Calculated properties

DFT (LDA) run on tetragonal Pb2TiSnO6 (lead titanium tin oxide) (No. 99), (001) in-plane biaxial strain of +2%, no out-of-plane cell relaxation finished: calculated band gap = 1.57 eV
r2SCAN+D4 run on trigonal Mg3CdZn2Se6 (magnesium cadmium zinc selenide) (No. 156) finished: hole mass (harmonic mean over directions) = 0.516 m_e
WC run on orthorhombic TiCoCu2 intermetallic (No. 47), +1.5% strain applied along the [100] axis finished: net moment = 0.08 μB per atom
DFT (PBEsol) run on rhombohedral CrCdTe2 (chromium cadmium telluride) (No. 160), lattice parameters set to CrMnTe2 values finished: density of states within about 0.2 eV of the Fermi level = 0.481 states/eV per atom, mean Fermi velocity = 3.568 10⁵ m/s, spin polarisation near the Fermi level = 100 %, largest spin moment on one atom = 3.529 μB
DFT (PBEsol) run on orthorhombic ordered Hf0.75Zr0.25O2 (No. 38) finished: volume = 10.9 Å³ per atom
LAK run on orthorhombic W5Nb intermetallic (No. 65) finished: density of states within about 0.2 eV of the Fermi level = 0.377 states/eV per atom
DFT (r2SCAN) run on cubic Ba2BiTaO6 (barium bismuth tantalum oxide) (No. 225) finished: hole mass (harmonic mean over directions) = 0.355 m_e
PET-MAD-S 1.6 (machine-learned potential) run on tetragonal ZrSi4C5 (No. 82) finished: energy of formation = -0.20 eV per atom
DFT (PBEsol) run on YScN2 (P4/mmm) finished: bulk modulus = 186 GPa
PET-OMat-S (machine-learned potential) run on trigonal Zr4In2BO (No. 164) finished: bulk modulus = 92 GPa
PBE0 run on tetragonal ScBiO2Te (No. 107) finished: calculated band gap = 1.85 eV
GFN1-xTB (tight binding) run on zinc-blende AlP finished: bulk modulus = 71 GPa [observed: bulk modulus 95 GPa]
MACE-MPA-0 (machine-learned potential) run on monoclinic YSc2In2N5 (yttrium scandium indium nitride) (No. 8), (001) in-plane biaxial strain of -3%, no out-of-plane cell relaxation finished: energy relative to the unstrained cell = 31.95 meV/atom, mean in-plane stress, positive in tension = -14.45 GPa
MACE-MPA-0 (machine-learned potential) run on orthorhombic CaCoOS (No. 47) (remark: doubtful: it relaxed to a cell whose proportions differ from the given one's by over 8%) finished: lowest optical phonon at the zone centre (negative if imaginary) = -152.4 cm⁻¹
DFT (PBEsol) run on monoclinic Y3In2Al3N8 (yttrium indium aluminum nitride) (No. 8) finished: mean electron mass = 0.47 electron masses
DFT (PBEsol) run on Ti2Sn (P63/mmc) (remark: doubtful) finished: density of states within about 0.2 eV of the Fermi level = 0.616 states/eV per atom
DFT (r2SCAN) run on Ti2SiGe (C2/m), +2% biaxial strain in the (001) plane finished: density of states within about 0.2 eV of the Fermi level = 0.547 states/eV per atom, energy relative to the unstrained cell = 8.332 meV/atom, mean in-plane stress, positive in tension = 4.440 GPa
DFT (r2SCAN) run on hexagonal BaHgPbSe3 (barium mercury lead selenide) (No. 174) finished: calculated smallest direct gap = 1.227 eV
PBE+D3(BJ) run on trigonal Al4Te2SeS (No. 156), +1% strain applied along the [1-100] axis finished: calculated band gap = 0.86 eV
DFT (PBE) run on cubic InF3 (indium fluoride) (No. 221), lattice parameters set to ScF3 values finished: shear modulus (Hill average) = 36.51 GPa, Young's modulus (Hill average) = 100.1 GPa, elastic constant C11 = 305.7 GPa, elastic constant C12 = 39.72 GPa, elastic constant C44 = 9.04 GPa
DFT (PBEsol) run on Ga2AlAs3 (Cm) finished: lattice constant a = 20.89 Å, lattice constant b = 4.024 Å, lattice constant c = 6.966 Å, density = 4.705 g/cm³, mean distance to the nearest neighbour = 2.461 Å
DFT (r2SCAN) run on orthorhombic Ta2Nb2AsP3 (No. 25), -2.4% strain applied along the [100] axis finished: longest distance from Ta to its first shell of neighbours = 2.613 Å, mean transverse strain = 0.756 %
DFT (PBE) run on HfO2 (P42/nmc) finished: static permittivity = 136.5 [observed: HfO2 (phase not stated): static permittivity 25 (bulk value)]
DFT (PBEsol) run on tetragonal TiMo3Co8 intermetallic (No. 115), lattice parameters set to TiNb3Co8 values finished: net moment = 0.36 μB per atom